DFT results

a-InGaO (In:Ga = 1:5), In atom (neighbours O at 2.07, 2.08, 2.13, 2.15 and 2.15 Å; nearest metal Ga at 2.93 Å; 3.0 Å from the defect) at an O vacancy (charge +2; the missing O was bonded to 2 In and 2 Ga; nearest metals Ga at 2.0 Å, In at 2.4 Å, In at 3.0 Å, Ga at 3.1 Å and In at 3.3 Å) by LAK ΔSCF on r2SCAN geometries (remark: not checked against measurements; a learned potential made the glass; includes a lasting rearrangement of the glass; without the cell's charged background, about 0.2 eV higher per unit of positive charge) -> In 3d core-level binding energy shift relative to the In average in the defect-free film 0.38 eV
ZnO, C substituting for O, charge +1, spin 3/2, about C3v symmetry, nucleus: Zn with 3 O at 1.93 to 1.94 Å and 1 C at 2.14 Å, 2.14 Å from the atom with the most spin, mean of 3 alike by r2SCAN on HSE06 geometries (remark: this charge is never the stable one; the isotropic part lacks core polarization) -> isotropic hyperfine coupling constant of ⁶⁷Zn -2.60 MHz, b(⁶⁷Zn) (hyperfine convention A∥ = a + 2b) 4.43 MHz